Q: What does r2SCAN+rVV10 give for monoclinic Ni2Cs3O5 [Cm] (remark: the magnetic order is undecided)?
A: The maximum on-site magnetic moment is 1.77 μ_B and the saturation magnetic polarisation J_s is 0.05 T.

Task: estimate the r2SCAN result for monoclinic FeRbSe2 [C2/c].
Answer: net spin moment 0.0 Bohr magnetons per atom

Task: estimate the PBEsol+DMFT at 600 K with a fixed double counting result for Zr2CrFeGe2 [P21/m] (double counting: fixed, kelvin: 600).
Answer: relative DMFT spectral weight of the magnetic ions at the poorer gap edge (taken as 0 for no gap or a gap set by a wide band) 0.0 %

Task: estimate the r2SCAN result for tetragonal Cu4CsS3 [P4/mmm].
Answer: enthalpy of formation -0.5 eV/atom